{"compound": "VS₂", "system": "two-dimensional (2D) nanosheet, bilayer, one layer rotated by 180°, S at the hollow site", "method": "DFT-PBEsol", "N(E) within ~0.2 eV of EF [states/eV per atom]": 0.491, "spin polarization near EF [%]": -19.33, "highest spin moment of any atom [μB]": 0.901}
{"compound": "NbOS", "system": "two-dimensional (2D) nanosheet", "method": "DFT-PBE", "N(E) within ~0.2 eV of EF [states/eV per atom]": 1.193}
{"compound": "TaS2", "system": "sheet, two layers, turned 180°, S over a hollow", "method": "DFT (LDA)", "N(E) within ~0.2 eV of EF [states/eV per atom]": 0.706}
{"compound": "B₂CTe", "system": "two-dimensional (2D) nanosheet, parallel-stacked bilayer, B on top of B", "method": "rev-vdW-DF2", "N(E) within ~0.2 eV of EF [states/eV per atom]": 0.329, "binding energy per unit area between the two layers [J/m²]": 0.622}
{"compound": "ordered PtS₀.₅Te₀.₅", "system": "two-dimensional (2D) nanosheet, 2L, θ = 180°, S atop Te", "method": "DFT (LDA)", "N(E) within ~0.2 eV of EF [states/eV per atom]": 0.467}
{"compound": "VSSe", "system": "two-dimensional (2D) nanosheet, bilayer, parallel stacking, Se over S", "method": "revPBE", "N(E) within ~0.2 eV of EF [states/eV per atom]": 0.493, "spin polarization near EF [%]": -2.26, "highest spin moment of any atom [μB]": 0.765}
{"compound": "NbNBr", "system": "two-dimensional (2D) nanosheet, bilayer, parallel stacking, Br over N", "method": "PBE+D3(BJ)", "N(E) within ~0.2 eV of EF [states/eV per atom]": 1.237, "binding energy per unit area between the two layers [J/m²]": 0.403}
{"compound": "CoTe2", "system": "sheet, two layers, parallel, Te over Co", "method": "DFT (LDA)", "N(E) within ~0.2 eV of EF [states/eV per atom]": 0.599}
{"compound": "VTe2", "system": "sheet, two layers, turned 180°, Te over V", "method": "rev-vdW-DF2", "remark": "doubtful", "N(E) within ~0.2 eV of EF [states/eV per atom]": 0.314, "spin polarization near EF [%]": -18.79}
{"compound": "PtClBr", "system": "two-dimensional (2D) nanosheet, 2L, θ = 180°, Br atop Pt", "method": "PBE+D3(BJ)", "N(E) within ~0.2 eV of EF [states/eV per atom]": 2.026, "binding energy per unit area between the two layers [J/m²]": 0.341}
{"compound": "ZnAl₂S₄", "system": "two-dimensional (2D) nanosheet, bilayer, 180° twist, S on top of S", "method": "DFT (LDA)", "N(E) within ~0.2 eV of EF [states/eV per atom]": 0.137}
{"compound": "HfSTe", "system": "two-dimensional (2D) nanosheet, bilayer, parallel stacking, Te over S", "method": "PBE+D3(BJ)", "N(E) within ~0.2 eV of EF [states/eV per atom]": 0.219, "binding energy per unit area between the two layers [J/m²]": 0.276}
{"compound": "NbSe₂", "system": "two-dimensional (2D) nanosheet, 2L, θ = 180°, Se atop Nb", "method": "DFT (LDA)", "N(E) within ~0.2 eV of EF [states/eV per atom]": 0.884}
{"compound": "NbS₂", "system": "two-dimensional (2D) nanosheet", "method": "LDA+SOC", "N(E) within ~0.2 eV of EF [states/eV per atom]": 0.850}
{"compound": "ZrTe₂", "system": "two-dimensional (2D) nanosheet, bilayer, parallel stacking, Te over Zr", "method": "optB88-vdW", "N(E) within ~0.2 eV of EF [states/eV per atom]": 0.299}
{"compound": "PtTe", "system": "two-dimensional (2D) nanosheet, bilayer, 180° twist, Te on top of Te", "method": "rev-vdW-DF2", "N(E) within ~0.2 eV of EF [states/eV per atom]": 0.477, "binding energy per unit area between the two layers [J/m²]": 0.391}